First-principles data

Task: estimate the r²SCAN+rVV10 result for the reaction Si-O + HF → Si-F + H-O of one molecule with one Si-O bond in porous OSG (SiCOH) with CH3/Si = 2/3 (Si27C18O45H54 cell) (at the TS for a typical Si–O bond with length 1.62 Å and Si–O–Si angle 139°, attacked Si having 3 O and 1 C neighbors, leaving O having 2 Si) (remark: the glass is a bond-switching model; the highest of 2 saddles).
Answer: net atomic charge on the attacked Si (Bader) 3.14 e, q_Bader(leaving O) -1.56 e, Bader charge on the F atom of the molecule -0.83 e and transferred-H Bader charge 0.69 e

Task: estimate the CCSD(T)//ωB97X-D3(BJ) result for gaseous RhF(OH) (name: fluoro(hydroxo)rhodium) (remark: not checked against measurements; spin-contaminated).
Answer: ionisation energy (vertical) 10.20 eV

Task: estimate the LAK on r²SCAN geometries result for an O atom (bonded to 3 In and 1 Ga at 1.91 to 2.35 Å) in amorphous In-Ga-O with In:Ga = 1:1 (melt-quench model no. 2, without defects) (remark: such values missed their lab check; a learned potential made the glass).
Answer: NQCC C_Q for ¹⁷O -3.27 MHz

Task: estimate the HSE06 on r²SCAN geometries result for an O atom (neighbours Ga at 1.92 Å (which has 5 O), In at 2.22 Å (6 O), In at 2.32 Å (6 O), In at 2.39 Å (5 O); 2.55 Å from the defect) at interstitial H (charge 0; as H on metal; nearest metals Ga at 1.9 Å, Zn at 2.6 Å, Ga at 2.7 Å, Ga at 2.8 Å and In at 2.9 Å) in In-Ga-Zn oxide (amorphous, 2:1:1 metal atomic ratio) (remark: a learned potential made the glass; this form is never the stable one in HSE06).
Answer: ¹⁷O isotropic hfcc -8.3 MHz, smallest-magnitude ¹⁷O A-tensor principal component -2.3 MHz, intermediate-magnitude ¹⁷O A-tensor principal component -2.5 MHz and largest-magnitude principal value of the ¹⁷O hyperfine tensor -20.0 MHz

Q: What does r²SCAN+rVV10 give for the band of the Si-O stretch of O bonded to two Si (mixed with the O-Si stretch of SiH3 bonded to O; one mode per cell) at the reacting site after the step O-H* + SiH3(NiPr2) → O-SiH3* + HNiPr2 on OH-terminated α-cristobalite SiO2(101) with 4.9 single Si-OH groups per nm² (cell area 1.6 nm²) (remark: not checked against measurements; the product may have lower forms)?
A: The IR intensity per cell from the dynamic dipole normal to the surface is 230 km/mol.

Q: What does optB88-vdW//rev-vdW-DF2 give for the H-elimination step cyclo[C(CC)CCC(CH2)CHCH]* → cyclo[C(CC)CCC(CH)CHCH]* + H* on an Ru(10-15) slab (remark: not checked against measurements)?
A: The reaction energy with each species adsorbed separately is 0.34 eV.

Task: estimate the PBE0-D3(BJ)//ωB97X-D3(BJ) result for the gas-phase dissociative electron attachment e⁻ + BH2(NMe2) → BH2 + NMe2⁻ (remark: not checked against measurements).
Answer: 0 K thermochemical threshold energy 5.12 eV

Q: What does RPBE + transition-state theory with r²SCAN vibrations give for RhAl in #221 (Rh-rich by 0.2 at.%) (remark: the same calculation in r2SCAN missed its lab check on diffusion in compounds; a lower path may exist)?
A: The E_a of the net-transport (non-tracer) diffusivity of Rh at 300 °C is 2.78 eV, the log10 of the mass-transport (non-tracer) diffusion coefficient of Rh in cm²/s at 100 °C is -40.4, the log10 of the mass-transport (non-tracer) diffusion coefficient of Rh in cm²/s at 300 °C is -27.3 and the log10 of the mass-transport (non-tracer) diffusion coefficient of Rh in cm²/s at 400 °C is -23.6.

Task: estimate the HISS result for an O vacancy defect in beta-Ga2O3 (O site in a shell of 4 Ga, mean radius 2.01 Å, charge states +2 and +1 with net moments of 0 μB and 1 μB respectively, the +1 state being metastable) (remark: one charge is never the lowest (negative U); such values missed their lab check).
Answer: relaxation energy in charge state +2, from the equilibrium geometry of charge state +1 1.29 eV, electron–phonon coupling strength (Huang–Rhys factor) in charge state +2, from the geometry of charge state +1 37, accepting-mode phonon energy ħΩ for charge state +2, along the +2/+1 configuration coordinate 30 meV and accepting-mode phonon energy ħΩ for charge state +1, along the +2/+1 configuration coordinate 26 meV

Task: estimate the r²SCAN+rVV10 result for AlHMe2 adsorbed on bare Co(0001) (coverage 1.19 per nm², reacted: split into AlCH3 (on Co), H (on Co) and CH3 (on Co), 1 Al-H and 1 Al-C bonds opened) (remark: this method missed its lab check; counts from the monomer, though the vapour can be largely dimers).
Answer: reactive adsorption energy E_ads vs. gas-phase adsorbate (more negative = stronger binding) -3.01 eV

Q: What does ωB97M-V/SMD//B3LYP-D4 with no outer waters give for the aqueous conversion of [ZnF(OH)(H2O)3] (trigonal bipyramidal, singlet) to [ZnF(OH)(H2O)2] (tetrahedral, singlet) (atom balance closed with H2O(liq)) (remark: not checked against measurements)?
A: The standard free energy change ΔG° at 25 °C is -4.2 kJ/mol.

Task: estimate the optB88-vdW//rev-vdW-DF2 result for MoO(C2H5)F3* + H* → MoOF3* + C2H6* on Mo(110) (remark: this method puts whole depositions too far uphill).
Answer: reaction energy with each species adsorbed separately 0.04 eV

Task: estimate the r²SCAN+rVV10 result for polar orthorhombic (Pca21) HfO2 with In on 3.12% of the cation sites and Ta on 3.12% of the cation sites (stress-free, one quasi-random Hf30InTaO64 cell, single domain, axis 1 the long one and 3 along the polarization as counted from fluorite) (remark: not checked against measurements).
Answer: elastic constant C11 401 GPa, elastic constant C22 415 GPa, elastic constant C33 403 GPa, elastic constant C23 134 GPa, elastic constant C13 117 GPa and elastic constant C12 155 GPa

Task: estimate the r²SCAN+rVV10 + harmonic transition-state theory on rescaled rev-vdW-DF2 geometries and vibrations result for outward diffusion of B at the Si-terminated CoSi2(111) surface (2.0 B atoms/nm², from its most stable site up to 2.58 Å deep to that on the surface) (remark: not checked against measurements; the thin clean slab is slightly more stable with its upper planes slid; metastable, as a structure with a displaced host atom lies over 1 eV lower).
Answer: rate constant at 200 °C expressed as log₁₀(k/s⁻¹) 8.3, rate constant at 300 °C expressed as log₁₀(k/s⁻¹) 9.1 and rate constant at 400 °C expressed as log₁₀(k/s⁻¹) 9.7

Task: estimate the r²SCAN result for an In atom (bonded to 5 O at 2.09 to 2.22 Å) in In-Ga-Zn oxide (amorphous, 2:1:2 metal atomic ratio) (melt-quench model no. 1, without defects) (remark: such values missed their lab check, which had only other elements; a learned potential made the glass).
Answer: C_Q (e²qQ/h) of ¹¹⁵In 183 MHz and quadrupole asymmetry parameter η 0.82

Q: What does HSE06//r²SCAN+rVV10 give for Ge(111), with one H on each top Ge atom (remark: a thin slab's edges, which may be those of its other face)?
A: The VBM energy with respect to the vacuum level is -4.68 eV and the conduction band edge position with respect to the vacuum level is -3.53 eV.

Task: estimate the optB88-vdW//rev-vdW-DF2 result for POF3/Rh(111) (remark: the same calculation in rev-vdW-DF2 missed its lab check on binding energies; some starts fell apart, so it may be short-lived).
Answer: harmonic Gibbs free energy of adsorption at 10 Pa and 200 °C 0.73 eV, harmonic Gibbs free energy of adsorption at 10 Pa and 300 °C 0.98 eV and harmonic Gibbs free energy of adsorption at 10 Pa and 400 °C 1.23 eV

Q: What does transition-state theory on HSE06-D3(BJ)//r²SCAN+rVV10 (no better than guessing on published processes) give for the initial uptake of tricarbonyl(trimethylenemethane)ruthenium after the inhibitor butanal (100 Pa; a layer with a one-molecule gap in each cell wherever it stays) on a-Si3N4 (4.3 NH2/nm², 4.3 NH/nm²) vs. a-SiO2 (4.1 OH/nm²) (P_prec = 10 Pa) (remark: r2SCAN+rVV10 missed its lab check on sticking probabilities; first steps on ideal surfaces, not a film's selectivity; one patch of a glass that a learned potential made; the limits are for a further step that takes 1 s or no time; the reference surface relaxed to a lower form; the slab has a lower form; this approach missed its lab check on selectivity)?
A: The lower-bound log₁₀ uptake-rate ratio, Si3N4/SiO2, at 150 °C is -5.6, the lower-bound log₁₀ uptake-rate ratio, Si3N4/SiO2, at 250 °C is -6.3, the lower-bound log₁₀ uptake-rate ratio, Si3N4/SiO2, at 350 °C is -5.0, the log10(r_Si3N4/r_SiO2) upper bound (150 °C) is -2.3, the log10(r_Si3N4/r_SiO2) upper bound (250 °C) is 0.5 and the log10(r_Si3N4/r_SiO2) upper bound (350 °C) is 2.7.

Task: estimate the RPBE//rev-vdW-DF2 result for SiH2CH3(a) → SiHCH3(a) + H(a) on the (110) face of CsCl-prototype RuSi terminated by both Ru and Si.
Answer: E_TS − E_IS, with the adsorbed reactant as initial state 0.66 eV

Task: estimate the r²SCAN+rVV10 result for Mn/1H-MoSe2 monolayer with one upper-face Se monovacancy (one Mn atom, no substrate) (adsorbed from below) (remark: this method missed its lab check).
Answer: height above the mid-plane of the sheet -3.34 Å

Q: What does LAK on r²SCAN geometries give for a Ga atom (bonded to 4 O; 3.33 Å from the defect) at an O vacancy (charge +2; the missing O was bonded to 1 In and 2 Ga; nearest metals Ga at 1.9 Å, Ga at 2.0 Å, In at 2.4 Å, Ga at 3.3 Å and Ga at 3.5 Å) in amorphous InGaZnO4 of low density (4.75 g/cm³) (remark: such values missed their lab check; a learned potential made the glass)?
A: The quadrupole interaction constant C_Q of the ⁷¹Ga nucleus is 7.1 MHz.

Q: What does HSE06 (relaxed in HSE06) give for O_i in a-In-Zn-O (In:Zn = 1:3) (at a site where it rests at charge 0 as a peroxide ion, with O bonded to Zn at 1.94 Å, In at 2.17 Å, and O bonded to Zn at 1.98 Å, In at 2.24 Å, In at 2.63 Å) (remark: a learned potential made the glass; not checked against measurements, and a related check on crystals missed; one site in one model)?
A: The charge-state transition level (0/−1) under the CBM is 0.20 eV and the charge-state transition level (0/−1) referenced to the VBM is 1.98 eV.

Task: estimate the ωB97M-V//ωB97X-D3(BJ) result for dissociative electron attachment to gas-phase P(SiH3)3 producing P(SiH3)2⁻ and SiH3 (remark: not checked against measurements).
Answer: 0 K thermochemical threshold energy 0.85 eV

Task: estimate the PBEsol ΔSCF on r²SCAN geometries result for P on N's site next to interstitial N in wurtzite GaN in P63mc (charge -1, atom: Ga with 3 N at 1.93 to 1.96 Å and 1 P at 2.14 Å, 2.1 Å from the defect) (remark: such values missed their lab check, which had only other elements).
Answer: ΔE_B(Ga 2p) relative to the perfect crystal -0.71 eV

Task: estimate the HSE06-D3(BJ)//r²SCAN+rVV10 result for the unpassivated Cr2O3(01-12) surface (1.32 nm² surface cell).
Answer: highest occupied state of the slab relative to the vacuum level -6.39 eV and slab E_C relative to the vacuum level -2.85 eV

Q: What does RPBE//r²SCAN+rVV10 give for the etch step (*Si)2SiBr2 + Br(g) → (*Si)SiBr3 + *Si• (Br• breaking the Si-Si back bond; once the site has reacted with 1 Br2) on Si(100)-(2×1):Br with one Br on each dimer atom (1.18 nm² surface cell) (remark: r2SCAN+rVV10 missed its lab check on barriers; a barrierless path may exist; a lower path may exist; includes the strain of a crowded layer; its electronic state is in doubt; one ligand starts as a bridge to another atom; other bonds change too; semilocal DFT tends to lower or remove radicals' barriers; the saddle covers only part of the step)?
A: The reaction barrier with respect to the adsorbed reactant is 0.92 eV.

Q: What does LAK on r²SCAN geometries give for an In atom (bonded to 6 O; 3.89 Å from the defect) at an O vacancy holding two H (charge +2; as one H on metal and a hydroxyl; the missing O was bonded to 3 In and 1 Zn; nearest metals In at 1.9 Å, In at 2.3 Å, Zn at 2.6 Å, In at 2.8 Å and In at 3.4 Å) in amorphous In-Ga-Zn oxide (In:Ga:Zn = 10:1:1) (remark: such values missed their lab check, which had only other elements; a learned potential made the glass)?
A: The C_Q (e²qQ/h) of ¹¹⁵In is -196 MHz.

Q: What does r²SCAN+rVV10 give for an N atom (bonded to 2 H, and to Ti of the surface) of intact adsorbed NH2 on (111)-oriented TiN with O on every N site of the next growth layer and H attached to one of every three such O atoms (coverage 1.08 × 10¹⁴ cm⁻²) (remark: an idealized termination; at best metastable, as a reacted form is lower; a bond of the surface opens)?
A: The internuclear distance of the nitrogen-hydrogen bond is 1.01 Å, the N–Ti bond length to the surface is 1.89 Å and the perpendicular height above the outermost heavy atom of the adsorbate-free substrate is 2.5 Å.

Task: estimate the rev-vdW-DF2 result for acac adsorbed on Al/Ni-terminated NiAl(110) precovered with 12.8 Al per nm² (0.94 nm² cell, acac: acetylacetonate) (remark: this method missed its lab check on clean surfaces; the surface itself rearranges).
Answer: ΔE_form with CH4, H2O and H2 gases as the energy reference 3.18 eV and E_ads − E_ads(clean surface), positive if weaker -0.83 eV

Task: estimate the r²SCAN result for a freestanding [100]-oriented nanowire, 0.47 nm in diameter, of Au in #225 (4 atoms/cell) (remark: not checked against measurements).
Answer: E − E_bulk per atom at 0 K 1.345 eV/atom and excess energy per unit nominal surface area at 0 K 1.43 J m⁻²

Q: What does HSE06-D3(BJ)//r²SCAN+rVV10 give for the ligand transfer F* + HCl → Cl* + HF, which hands Cl to a top Zn atom (originally bonded to 5 F) on (110) surface of ZnF2 (1.65 nm² surface cell) (remark: not checked against measurements)?
A: The overall reaction energy, separated reactants to separated products is -0.20 eV, the energy of the adsorbed product state with respect to the separated reactants is -0.89 eV, the desorption energy (E_des) of the gas-phase product is 0.69 eV and the ΔE_r between separated reactants and separated products, surface in its lowest-lying structure found is -0.30 eV.

Q: What does transition-state theory on rev-vdW-DF2//r²SCAN+rVV10 give for the reaction Si-H* + Si2H6 → Si-SiH2(SiH3)* + H2 on Si0.5Ge0.5(100)-(2×1), with one H on each dimer atom (1.22 nm² cell, gas at 10 Pa) (remark: this method missed its lab check on sticking probabilities; one random arrangement of the alloy; other bonds change too; with estimated vibrations)?
A: The base-10 logarithm of the per-site net rate in s⁻¹ at 150 °C, assuming no competing reactions is -19.0, the base-10 logarithm of the per-site net rate in s⁻¹ at 250 °C, assuming no competing reactions is -15.2, the base-10 logarithm of the per-site net rate in s⁻¹ at 350 °C, assuming no competing reactions is -12.5 and the base-10 logarithm of the per-site net rate in s⁻¹ at 450 °C, assuming no competing reactions is -10.6.